DFT results

When Nb_4 on clean Si(100)-p(2×2) with buckled dimers (unreacted adsorbed state) is calculated with r2SCAN+rVV10 (remark: this method missed its lab check; an atom lies within the surface; may include a change of the surface itself; the flat form isn't level), the energy of the heaped or upright form less the flat-lying form is 1.73 eV.